{"compound": "HfSn2F8", "system": "Ga at the Sn position in a sheet, sublattice concentration 1/8", "method": "DFT-PBEsol", "remark": "doubtful", "EA [eV]": 3.9}
{"compound": "SnKFBr2", "space_group": "P21/m, no. 11", "system": "atomically thin sheet, 2-layer-thick film", "method": "vdW-DF2", "EA [eV]": 3.3}
{"compound": "ZnHg2CdS4 (100) surface", "space_group": "I-42m, no. 121", "system": "film thickness 11.5 Å", "method": "DFT-r2SCAN", "EA [eV]": 5.4}
{"compound": "B4CO4", "system": "(110) surface slab, thickness t ≈ 12 Å (ordered-cell indices), S substitution at the outermost O sites", "method": "HISS", "EA [eV]": 3.4}
{"compound": "CdCu2SiS2Se2 (110) surface", "space_group": "Fmm2, no. 42", "system": "film thickness 5.5 Å", "method": "BEEF-vdW", "EA [eV]": 4.8}
{"compound": "MnCuCs2Cl6 (100) surface", "space_group": "I4/mmm, no. 139", "system": "film thickness 14.4 Å", "method": "DFT-PBEsol", "EA [eV]": 5.3}
{"compound": "Ba5Bi2O2", "space_group": "C2/m", "system": "(010) surface, 5.5 Å film", "method": "HISS", "EA [eV]": 1.8}
{"compound": "SrO2", "space_group": "Immm", "system": "(100) surface, 6.3 Å film", "method": "r²SCAN+D3(BJ)-ATM", "EA [eV]": 1.2}
{"compound": "ZnCdBa2O2S2 (11-20) surface", "space_group": "P3m1, no. 156", "system": "film thickness 6.1 Å", "method": "r²SCAN+rVV10", "EA [eV]": 2.1}
{"compound": "SnSSe", "space_group": "P2/m, no. 10", "system": "atomically thin sheet, 1L", "method": "HSEsol", "EA [eV]": 5.1}
{"compound": "PtSnHfSe6", "space_group": "R3, no. 146", "system": "atomically thin sheet, 1L", "method": "optB88-vdW", "EA [eV]": 5.0}
{"compound": "CsIBr2 (10-10) surface", "space_group": "R-3m, no. 166", "system": "film thickness 11.1 Å", "method": "DFT (LDA)", "EA [eV]": 4.2}